{"formula": "calcium magnesium sulfide (Ca5MgS6)", "sg": "C2/m", "case": "(0 1 0) face, 11.8 Å film", "xc": "HSE06", "theoretical E_g [eV]": 3.4}
{"formula": "Ti3FeAl3Si2", "sg": "P31m", "case": "Ni substituting for Si, 1 in 6", "xc": "GGA-PBEsol", "substitutional energy [eV]": 0.0}
{"formula": "SrZnB2O5", "sg": "C2", "case": "neutral interstitial zinc (Zn_i), 27-atom cell", "xc": "r²SCAN", "maximum host-atom displacement [Å]": 1.353}
{"formula": "potassium sodium indium antimonide (K2NaInSb2)", "sg": "Cmce", "case": "neutral vacancy on the antimony sublattice (VSb) (9-fold site), 24-atom cell", "xc": "r2SCAN+D3(BJ)", "total magnetic moment per cell [μB]": 1, "max. atomic spin moment m_s [μB]": 0.101}